Simulation summary

ferroelectric Pca2_1 Hf0.5Zr0.5O2(001) film sandwiched between W(110) electrodes under short-circuit conditions, 8 cation planes thick, ordered alloy, bcc W strained to fit the film, abrupt single-domain model, polarization counted from cubic fluorite, with W in place of all the outermost cations and 1 O added for each outermost cation at its top interface, polarized toward the top interface; RPBE on r2SCAN+rVV10 geometries (remark: the same calculation in HSE06 missed its lab check); n-type Schottky barrier with polarisation pointing away from the interface: 1.39 eV; Φn (P pointing toward the interface): 1.21 eV; hole injection barrier at the electrode from which the polarization points away: 2.77 eV; hole barrier height for polarization directed toward the interface: 2.95 eV
tetragonal (P4mm) BaTiO3(001) sandwiched between SrO-terminated SrRuO3(001) electrodes under short-circuit conditions, 9 cation planes thick, ending in TiO2, cubic perovskite SrRuO3 strained to fit the film, abrupt single-domain model, polarity named as it started; HSE06 band edges on the r2SCAN+rVV10 line-up (remark: this method missed its lab check; the film is so thin that its interfaces distort its middle; the film lost most of its polarization as it relaxed); n-type Schottky barrier with polarisation pointing away from the interface: 1.17 eV; Φn (P pointing toward the interface): 1.08 eV; hole injection barrier at the electrode from which the polarization points away: 2.12 eV; hole barrier height for polarization directed toward the interface: 2.20 eV
ferroelectric Pca2_1 Hf0.5Zr0.5O2(001) film sandwiched between Mo(110) electrodes under short-circuit conditions, 8 cation planes thick, ordered alloy, bcc Mo strained to fit the film, abrupt single-domain model, polarization counted from cubic fluorite, with Ta in place of all the outermost cations and 1/2 O added for each outermost cation at its top interface, polarized toward the top interface; PBEsol on r2SCAN+rVV10 geometries (remark: the same calculation in HSE06 missed its lab check); n-type Schottky barrier with polarisation pointing away from the interface: 1.39 eV; Φn (P pointing toward the interface): 1.03 eV; hole injection barrier at the electrode from which the polarization points away: 2.65 eV; hole barrier height for polarization directed toward the interface: 3.01 eV
a shorted capacitor of tetragonal (P42/nmc) HfO2 (100) between Si-ended CoSi2(001) electrodes, 8 cation planes thick, clamped to the polar phase's lattice, pseudocubic indices, fourfold axis in the plane along the polar phase's long axis, fluorite-type CoSi2 strained to fit the film, abrupt single-domain model; RPBE on r2SCAN+rVV10 geometries (remark: the same calculation in HSE06 missed its lab check; the electrode is strained by up to 5.6%; the film's middle turned polar); Schottky barrier for electrons, averaged over the two electrodes: 1.90 eV; ΦBp (mean of top and bottom interfaces): 2.67 eV
tetragonal (P4mm) KNbO3(001) sandwiched between RuO2-terminated SrRuO3(001) electrodes under short-circuit conditions, 17 cation planes thick, ending in KO, cubic perovskite SrRuO3 strained to fit the film, abrupt single-domain model; HSE06 band edges on the r2SCAN+rVV10 line-up (remark: this method missed its lab check; sensitive to spin); n-type Schottky barrier with polarisation pointing away from the interface: 1.43 eV; Φn (P pointing toward the interface): 0.56 eV; hole injection barrier at the electrode from which the polarization points away: 1.48 eV; hole barrier height for polarization directed toward the interface: 2.34 eV
shorted ferroelectric capacitor with P4mm PbTiO3(001) meeting the terminal Co plane of CoAl(001) at both interfaces, 17 cation planes thick, ending in PbO, CsCl-type CoAl strained to fit the film, abrupt single-domain model; spin-polarized r2SCAN+rVV10 on geometries relaxed without spin (remark: the same calculation in HSE06 missed its lab check; sensitive to spin; carriers spilled into the film in r2SCAN+rVV10, so barriers and fields reflect a pinned band edge, not the interface); n-type Schottky barrier with polarisation pointing away from the interface: 0.28 eV; Φn (P pointing toward the interface): -0.10 eV; hole injection barrier at the electrode from which the polarization points away: 1.74 eV; hole barrier height for polarization directed toward the interface: 2.12 eV
short-circuited TiN(111)/Pca2_1-ZrO2(001)/TiN(111) heterostructure with each electrode terminated by its Ti plane, 6 cation planes thick, rock-salt TiN strained to fit the film, abrupt single-domain model, polarization counted from cubic fluorite; RPBE on r2SCAN+rVV10 geometries (remark: the same calculation in HSE06 missed its lab check; the film is so thin that its interfaces distort its middle; a band edge may be pinned at the Fermi level); n-type Schottky barrier with polarisation pointing away from the interface: 0.54 eV; Φn (P pointing toward the interface): 0.30 eV; hole injection barrier at the electrode from which the polarization points away: 3.34 eV; hole barrier height for polarization directed toward the interface: 3.59 eV
shorted parallel-plate capacitor made of (0001)-oriented WZ AlN and (111)-oriented, nitrogen-terminated NbN electrodes, 8 cation planes thick, rock-salt NbN strained to fit the film, abrupt single-domain model; RPBE on r2SCAN+rVV10 geometries (remark: the same calculation in HSE06 missed its lab check; an electrode reconstructed); n-type Schottky barrier with polarisation pointing away from the interface: 3.74 eV; Φn (P pointing toward the interface): 2.88 eV; hole injection barrier at the electrode from which the polarization points away: 0.56 eV; hole barrier height for polarization directed toward the interface: 1.43 eV